First-principles data

[DFT (LDA)] Ga2InSb3 (I-4m2, tetragonal) (remark: doubtful): Hill shear modulus = 27.76 GPa, E_Hill = 70.74 GPa, C11 = 92.66 GPa, C12 = 24.42 GPa, C13 = 38.75 GPa, C33 = 80.01 GPa
[r2SCAN+rVV10] BaSrTi2O6 (Fm-3m): Hill shear modulus = 123.1 GPa, E_Hill = 303.3 GPa, C11 = 341.9 GPa, C12 = 112.2 GPa, C44 = 128.8 GPa
[SevenNet-l3i5 (machine-learned potential)] MoTiN (I41md, tetragonal): Hill shear modulus = 89.38 GPa, E_Hill = 236.7 GPa, C11 = 437.7 GPa, C12 = 152.1 GPa, C13 = 143.1 GPa, C33 = 301.6 GPa
[DFT-PBEsol] zinc-blende AlP (F-43m, cubic): Hill shear modulus = 45.77 GPa, E_Hill = 116.8 GPa, C11 = 128.0 GPa, C12 = 66.38 GPa, C44 = 59.68 GPa
[PET-OMat-S (machine-learned potential)] Rb2SrPbBr6 (P21/c): Hill shear modulus = 6.28 GPa, E_Hill = 16.65 GPa
[DFT-PBEsol] ScF3 (Pm-3m, cubic): Hill shear modulus = 42.62 GPa, E_Hill = 111.6 GPa, C11 = 255.1 GPa, C12 = 18.89 GPa, C44 = 17.98 GPa
[PET-OMat-S (machine-learned potential)] ZnCuS2 (P-4m2, tetragonal): Hill shear modulus = 20.11 GPa, E_Hill = 55.37 GPa, C11 = 108.0 GPa, C12 = 46.89 GPa, C13 = 67.98 GPa, C33 = 90.09 GPa
[DFT-r2SCAN] 2H-SiGe: Hill shear modulus = 63.51 GPa, E_Hill = 152.9 GPa, energy relative to the Cm phase = 22.87 meV/atom, polycrystalline Poisson's ratio ν (Hill average) = 0.204, H_V (empirical estimate) = 9.590 GPa